DFT results

At the HSE06 on r2SCAN geometries level, an In atom (bonded to 5 O and 1 H; to 6 O without the defect; 1.98 Å from the defect) at an O vacancy holding two H (charge 0; as two H on metals; the missing O was bonded to 2 In and 1 Ga; nearest metals Ga at 1.9 Å, In at 2.0 Å, In at 2.5 Å, Zn at 3.1 Å and Ga at 3.4 Å) in amorphous InGaZnO4 generated with a cooling rate of 3 K/ps (remark: such values missed their lab check, which had only other elements; a learned potential made the glass) shows a ¹¹⁵In quadrupolar coupling constant C_Q of -159 MHz.